half-Heusler ScPtSb (space group F-43m), temperature: 300 by Boltzmann equation in PET-MAD, on a structure that the potential relaxed and DFT didn't -> mean lattice thermal conductivity at 300 K by the Boltzmann equation in a learned potential 12.64 W/(m K), lattice thermal conductivity in its best direction at 300 K by the Boltzmann equation in a learned potential 12.64 W/(m K), lattice thermal conductivity in its worst direction at 300 K by the Boltzmann equation in a learned potential 12.64 W/(m K), ratio of the best direction's lattice thermal conductivity to the worst's at 300 K by the Boltzmann equation in a learned potential 1.00, mean lattice thermal conductivity with one isotope of each element at 300 K by the Boltzmann equation in a learned potential 12.71 W/(m K), mean width of the phonons, as a share of their frequency, at 300 K by the Boltzmann equation in a learned potential 0.60 %